Computed values

Hf7C2N5 (space group I4/mmm), Ti substituting for Hf (site 3 of 4), 14.3% Ti
functional: rMS-RPBEl
electronic density of states near the Fermi level (within about 0.4 eV): 0.259 states/eV per atom

Ge2Si3C3 (space group Amm2)
functional: GFN1-xTB (tight binding)
electronic density of states near the Fermi level (within about 0.4 eV): 0.050 states/eV per atom